First-principles data

naldrettite (Pd2Sb) was studied in r2SCAN, where its shear modulus equals 42 GPa and its Young's modulus equals 114 GPa.
Within r2SCAN+rVV10, Ca2Sb2S5 (P21/c, #14) is found to have a shear modulus of 22 GPa and a Young's modulus of 54 GPa.
titanium palladium oxide (Ti3PdO) (I4/mcm, #140) was studied in r2SCAN, where its shear modulus equals 58 GPa and its Young's modulus equals 156 GPa.
Within r2SCAN, rhodium bismuth sulfide (Rh7Bi4S4) (C2/m, #12) is found to have a shear modulus of 33 GPa and a Young's modulus of 90 GPa.
pyrochlore cadmium pyrotantalate was studied in r2SCAN, where its shear modulus equals 94 GPa and its Young's modulus equals 239 GPa.
schreibersite (Fe2NiP) was studied in r2SCAN, where its shear modulus equals 73 GPa and its Young's modulus equals 192 GPa.
Within r2SCAN, CuSiO3 (copper metasilicate) (Pmma, #51) is found to have a shear modulus of 28 GPa and a Young's modulus of 69 GPa.
zirconium tantalum nitride (Zr3Ta3N) (Fd-3m, #227) was studied in LDA, where its shear modulus equals 60 GPa and its Young's modulus equals 161 GPa.
Within r2SCAN+rVV10, Y4Te3Se4 (C2/m, #12) is found to have a shear modulus of 26 GPa and a Young's modulus of 66 GPa.
Within r2SCAN, intermetallic Sc3Pt5 (P-62m, #189) is found to have a shear modulus of 27 GPa and a Young's modulus of 76 GPa.
Within r2SCAN+rVV10, intermetallic Ba3HgIn (Pmc21, #26) is found to have a shear modulus of 6 GPa and a Young's modulus of 17 GPa.
lithium hafnium sulfide (Li4Hf3S8) (R-3m, #166) was studied in r2SCAN+rVV10, where its shear modulus equals 20 GPa and its Young's modulus equals 53 GPa.
Within r2SCAN+rVV10, calcium lead telluride (CaPbTe2) (P4/mmm, #123) is found to have a shear modulus of 26 GPa and a Young's modulus of 64 GPa.
Na3VO4 (Pmn21) was studied in r2SCAN, where its shear modulus equals 17 GPa and its Young's modulus equals 47 GPa.
Within r2SCAN+U, Ca4Mn3SbO12 (P-1, #2) is found to have a shear modulus of 88 GPa and a Young's modulus of 226 GPa.
L21 Pd2HfAl was studied in r2SCAN, where its shear modulus equals 22 GPa and its Young's modulus equals 63 GPa.
praseodymium zinc iodide (Pr2Zn2I) (P63/mmc, #194) was studied in r2SCAN+rVV10, where its shear modulus equals 28 GPa and its Young's modulus equals 69 GPa.
Within r2SCAN, Ca4AuZr3V8O32 (Cm, #8) is found to have a shear modulus of 38 GPa and a Young's modulus of 103 GPa.
Within r2SCAN+rVV10, PtC2O4N3H8Cl2 (P-1, #2) is found to have a shear modulus of 9 GPa and a Young's modulus of 24 GPa.
iron aluminum silicide (Fe14AlSi) (P4/mmm, #123) was studied in r2SCAN, where its shear modulus equals 69 GPa and its Young's modulus equals 182 GPa.
Nd3S2Br5 (Pnma, #62) was studied in r2SCAN+rVV10, where its shear modulus equals 20 GPa and its Young's modulus equals 53 GPa.
Within r2SCAN+U, ScGa(PO4)2 (Pmc21) is found to have a shear modulus of 46 GPa and a Young's modulus of 107 GPa.
Within r2SCAN, scandium aluminum tungsten fluoride (Sc7Al8WF48) (R-3, #148) is found to have a shear modulus of 36 GPa and a Young's modulus of 75 GPa.
Cu24RhTi3Mo4Se32 (I-42m) was studied in r2SCAN, where its shear modulus equals 19 GPa and its Young's modulus equals 48 GPa.
Within r2SCAN+rVV10, silver copper gallium oxide (AgCuGa2O4) (P-6m2, #187) is found to have a shear modulus of 53 GPa and a Young's modulus of 145 GPa.
intermetallic NbMnPd6 (P4/mmm, #123) was studied in r2SCAN, where its shear modulus equals 83 GPa and its Young's modulus equals 215 GPa.
Within r2SCAN, intermetallic LiIr2Zn4 (I4/mmm, #139) is found to have a shear modulus of 56 GPa and a Young's modulus of 148 GPa.
Ti2V2SiC3 (P63/mmc, #194) was studied in r2SCAN, where its shear modulus equals 150 GPa and its Young's modulus equals 370 GPa.
Within r2SCAN, Hf5BN4 (I4/m) is found to have a shear modulus of 181 GPa and a Young's modulus of 440 GPa.
Lu2TiO5 (Ama2) was studied in r2SCAN, where its shear modulus equals 55 GPa and its Young's modulus equals 147 GPa.
Within r2SCAN+rVV10, intermetallic LaPdGa6 (P4/mmm, #123) is found to have a shear modulus of 31 GPa and a Young's modulus of 84 GPa.
intermetallic LaMgPd (P-62m, #189) was studied in r2SCAN, where its shear modulus equals 22 GPa and its Young's modulus equals 58 GPa.